Calculated properties

With r²SCAN, we obtain for the (1 1 3) facet of tetragonal Ti$_{2}$Ru$_{4}$SnGe in No. 123 a surface energy of 2.47 J/m².

With r²SCAN, we obtain for the (1 0 0) facet of orthorhombic Cr$_{2}$WMo$_{2}$O$_{12}$ in No. 60 a surface energy of 0.48 J/m².